First-principles data

r2SCAN+D3(BJ) predicts that a sheet of Ga2TeSe (Pnma) (1 layer) has an electron affinity of 3.74 eV.
CAM-B3LYP gives a neutral P interstitial in Al8PAs7 (R3) (64-atom cell) a calculated widest gap near the Fermi level of 3.271 eV, a calculated gap between filled and empty levels of 3.271 eV, a net spin moment of the cell of 1 μB and a largest spin moment on one atom of 0.230 μB.
PBEsol gives substitutional gallium on the manganese site in AgMnSe2 (R3m) (1 of 7 replaced) (remark: not the ground state) a lattice constant a of 3.671 Å, a lattice constant c of 20.84 Å, a mean distance from the doped site to its 6 nearest neighbours of 2.598 Å and a change in volume per atom of -0.887 %.
PBEsol gives substitutional bromine on the sulfur site (site 3 of 3) in La3TiAlS7 (P6_3) (1 of 14 replaced) (remark: doubtful) a spin polarisation near the Fermi level of 33.14 %.